DFT results

- F-substituted a-InGaZnO<sub>4</sub> (initially bare, 6.0 O nm⁻² replaced, 2 F for each), 1.16 nm² cell: r2SCAN+rVV10 (remark: one patch of a glass that a learned potential made) mean Bader charge before modification of surface Zn bonded to 2 F of the added atoms 1.28 e, Q<sub>Bader</sub> (mean, after modification) of surface Zn bonded to 2 added F 1.39 e, starting mean length of the surviving Zn–O back bonds at surface Zn to which 2 added F will be bonded 1.986 Å, final mean length of surviving Zn–O back bonds at surface Zn coordinated by 2 added F 1.978 Å
- α-cristobalite SiO2(101) with 4.9 F per nm², ligand transfer F* + SiHCl(CH3)2 → Cl* + SiHF(CH3)2, which hands Cl to a top Si atom (originally bonded to 3 O and 1 F), 1.63 nm² cell: HSE06-D3(BJ)//r2SCAN+rVV10 (remark: r2SCAN+rVV10 missed its lab check on barriers) energy barrier from the adsorbed state 1.92 eV, transition-state energy vs. reactants at infinite separation 1.47 eV, reverse activation barrier relative to the adsorbed products 1.66 eV, overall energy barrier, desorption included (largest energy rise from any state to any later state) 1.92 eV